1. rhombohedral nickel bromide (R3̄m), at a temperature of 300 K: r²SCAN+U+rVV10 ω at 50% κ_ph accumulation (100 nm grains) 75 cm⁻¹, ω at 90% κ_ph accumulation (100 nm grains) 121 cm⁻¹